Task: estimate the PBEsol+D3(BJ) result for orthorhombic HgMg3TeSe3 (space group Ima2).
Answer: CBM effective mass 0.13 mₑ